First-principles data

Within r²SCAN, AgTiVO5 (Pna21) is found to have a density of 4.28 g/cm3, an energy relative to the most stable decomposition products of 45 meV atom⁻¹ and a cohesive energy (E_coh) of 5.66 eV per atom.